DFT results

Calculations on marcasite-type FeSe2 (+3% biaxial strain in (010), no Poisson relaxation) with PET-OMAD-S (machine-learned potential) yield an energy relative to the unstrained cell of 26.64 meV/atom and a mean in-plane stress, positive in tension of 8.352 GPa.

With vdW-DF2, we obtain for AlB2N2P (space group I-4m2) a hole mass (harmonic mean over directions) of 0.474 m_e, a shear modulus (Hill average) of 119.3 GPa, a Young's modulus (Hill average) of 295.8 GPa, an elastic constant C11 of 433.8 GPa and an elastic constant C12 of 19.23 GPa.